the gas-phase reaction Al(C2H5)I2 → AlHI2 + C2H4; ωB97M(2)//PBE0-D3(BJ) (remark: the same calculation in ωB97M-V missed its lab check); ΔHr(T = 298 K): 132.6 kJ/mol
gas-phase reaction AsH3 + H2O → AsH2(OH) + H2; PBE0-D3(BJ) (remark: not checked against measurements); 298 K reaction enthalpy: 52.1 kJ/mol; ΔS of reaction at T = 298 K and p = 1 bar: -18 J/(mol K)
gas-phase reaction Sc(N(CH3)2)3 → Sc(CH3NCH2)(N(CH3)2) + HN(CH3)2; RPBE//PBE0-D3(BJ) (remark: not checked against measurements); ΔHr(T = 298 K): 205.5 kJ/mol
the gas-phase reaction Al(CH3CH(CH2)CH3)3 → AlH(CH3CH(CH2)CH3)2 + CH3C(CH2)CH3; RPBE//PBE0-D3(BJ) (remark: the same calculation in ωB97M-V missed its lab check); ΔHr(T = 298 K): 66.4 kJ/mol
gas-phase reaction SiH3Ph → SiH2 + C6H6; r2SCAN-D4//PBE0-D3(BJ) (remark: not checked against measurements); 298 K reaction enthalpy: 242.4 kJ/mol
homogeneous gas reaction in which SiH(CH3)3 and AlCl3 swap ligands to yield SiHCl(CH3)2 and Al(CH3)Cl2; PBE0-D3(BJ)//ωB97X-D3(BJ) (remark: not checked against measurements); ΔHr(T = 298 K): 29.4 kJ/mol
gas-phase reaction Ti(OMe)4 + H2O → Ti(OH)(OMe)3 + MeOH; ωB97M-V//PBE0-D3(BJ) in PySCF (remark: not checked against measurements); 298 K reaction enthalpy: 9.1 kJ/mol
gas-phase reaction NbMe5 + NH3 → NbMe4(NH2) + CH4; CCSD(T)//PBE0-D3(BJ) (remark: not checked against measurements); 298 K reaction enthalpy: -104.6 kJ/mol